Calculated properties

An O atom (bonded to 3 In and 1 Zn at 2.11 to 2.29 Å) in amorphous InGaZnO4 of low density (5.24 g/cm³) (defect-free, quenched sample 7) was studied in r2SCAN with semicore states (remark: such values missed their lab check; a learned potential made the glass; the sign means little, as η is near 1), where its ¹⁷O quadrupolar coupling constant C_Q equals 3.07 MHz. Within r2SCAN ΔSCF on r2SCAN+rVV10 geometries, a Ge atom (in GeH2; bonded to 2 H, and to O and Si of the surface) of reacted GeH2 (turned into GeH3O (with OH from the slab, on Si)) on (101) surface of α-cristobalite SiO₂ with a single-silanol density of 4.9 nm⁻² (surface coverage 0.61 nm⁻²) (remark: not checked against measurements; a 3p hole stands in for the 3d one; other products may be lower) is found to have a Ge 3d5/2 BE shift from Ge with 2 bonded H neighbors in GeH₂ vapor of -1.16 eV, an initial-state contribution to the Ge 3d5/2 core-level shift relative to Ge bonded to 2 H in gas-phase GeH₂ of 0.41 eV and a final-state component ΔE_final of the Ge 3d5/2 shift from Ge bonded to 2 H in GeH₂ gas of -1.57 eV.